DFT results

## chalcopyrite silver indium ditelluride, -2.4% (100) biaxial strain
M11 results
theoretical minimum vertical band gap: 5.065 eV
experiment: unstrained AgInTe2 (I-42d): smallest direct gap = 1.12 eV (300 K, absorption)

## InSbF$_{6}$ (C2/m), [100], [010] shear strain component = +1.5%
r²SCAN+D3(BJ)-ATM results
average ε$_{∞}$: 2.594
isotropically averaged refractive index n(λ → ∞): 1.611